Simulation summary

monoclinic BiLaO₂Br₂ in No. 11 by DFT-HSE06 -> calculated lowest direct bandgap 4.64 eV
cubic AlNaRb₂Cl₆ in No. 225 by DFT-PBEsol -> V/N 25.5 Å^3/atom
tetragonal ZnMn₂As₂ in No. 137 by DFT-HSE06 -> calculated electronic band gap 1.30 eV
rhombohedral GeS in No. 160 by DFT-r2SCAN (remark: without LO-TO splitting) -> highest-frequency Γ mode without LO–TO splitting 379 cm^-1
hexagonal PbAgBa in No. 187 by phonons alone in r2SCAN, at 300 K -> r2SCAN electron mean free path at room temperature 10.7 nm
orthorhombic Tl₃PtPd₂ in No. 65 by DFT-r2SCAN -> ρ(300 K) for 8 nm × 8 nm wire from r2SCAN 14.0 micro-ohm cm
cubic Hg₆ZrMg in No. 225 by DFT-PBEsol -> theoretical density 13.00 g/cm³, N(EF) 0.57 per eV per atom
MoSe in P63/m by DFT-HSE06 -> calculated electronic band gap 0.00 eV
Nb12AlGe2Sb in Fm-3, (111) surface by DFT-PBEsol -> vacuum work function 3.86 eV
Ca2ZnN2 in I4/mmm, temperature: 300 by Boltzmann equation in PET-MAD, on a structure that the potential relaxed and DFT didn't -> MLIP-BTE fraction of phonon thermal conductivity arising from intermode tunneling at room temperature 3 %, fraction of the scattering of heat-carrying phonons arising from four-phonon (4ph) processes at room temperature in a Boltzmann transport calculation with a machine learning interatomic potential (MLIP) 7 %, phonon MFP at 50% of cumulative κL at room temperature from the Boltzmann transport equation with an MLIP 21.3 nm
Cr2S3 in Immm by r2SCAN+rVV10 -> enthalpy of formation -0.98 eV per atom; vs observed: Cr2S3 (phase not stated): formation enthalpy -432.3 kJ/mol (298.15 K)
VNiSn in P63/mmc by DFT-r2SCAN -> theoretical density 8.32 g/cm³, decomposition energy ΔEd (compound minus competing phases) 11 meV/atom, cohesive energy of the solid 4.38 eV per atom, N(EF) 0.68 per eV per atom